Hf1 Pt6 Y1 (Amm2, no. 38)
functional: BEEF-vdW
remark: doubtful: it includes the strain energy of another functional's geometry
ΔE relative to the P4/mmm configuration: 3.573 meV atom⁻¹

Pb1 Pt6 Ta1 (Amm2, no. 38)
functional: r2SCAN+SOC
remark: doubtful: it includes the strain energy of another functional's geometry
ΔE relative to the P4/mmm configuration: 19.52 meV atom⁻¹

Mn1 Pt9 Sc2 (I4/mmm, no. 139), I4/mmm chemical order, 56% hetero-pairs
functional: PET-OMat-S (machine-learned potential)
ΔE relative to the P4/mmm configuration: 5.097 meV atom⁻¹

Pb4 S1 Se1 Te2 (Imm2, no. 44)
functional: DFT-PBEsol
ΔE relative to the P4/mmm configuration: -15.23 meV atom⁻¹

Nb4WMo3 (I4/mmm), I4/mmm order with 42% unlike pairs
functional: PET-MAD-S 1.6 (machine-learned potential)
ΔE relative to the P4/mmm configuration: 4.259 meV atom⁻¹

Al3 Co2 Fe1 (I4/mmm, no. 139), I4/mmm chemical order, 67% hetero-pairs
functional: HISS
remark: doubtful: it includes the strain energy of another functional's geometry
ΔE relative to the P4/mmm configuration: 29.87 meV atom⁻¹

Cu6 Ge1 Mg1 (Cmmm, no. 65), Cmmm configuration
functional: DFT-HSE06
remark: doubtful: it includes the strain energy of another functional's geometry
ΔE relative to the P4/mmm configuration: 4.867 meV atom⁻¹

Ru1 Ti3 Zn2 (I4/mmm, no. 139), I4/mmm chemical order, 67% hetero-pairs
functional: DFT-r2SCAN
ΔE relative to the P4/mmm configuration: 44.85 meV atom⁻¹

Co1 Ni9 Pd2 (I4/mmm, no. 139), I4/mmm chemical order, 56% hetero-pairs
functional: MACE-MPA-0 (machine-learned potential)
ΔE relative to the P4/mmm configuration: 4.600 meV atom⁻¹

Ag2 Al1 La1 Pb1 (I4mm, no. 107), I4mm chemical order, 100% hetero-pairs
functional: N12
remark: doubtful: it includes the strain energy of another functional's geometry
ΔE relative to the P4/mmm configuration: -16.12 meV atom⁻¹

Al1 Fe3 Ge1 Si1 (P4mm, no. 99)
functional: AM05
remark: doubtful: it includes the strain energy of another functional's geometry
ΔE relative to the P4/mmm configuration: -6.160 meV atom⁻¹

Pb2 Se1 Te1 (R-3m, no. 166)
functional: DFT (LDA)
remark: doubtful: it includes the strain energy of another functional's geometry
ΔE relative to the P4/mmm configuration: -31.88 meV atom⁻¹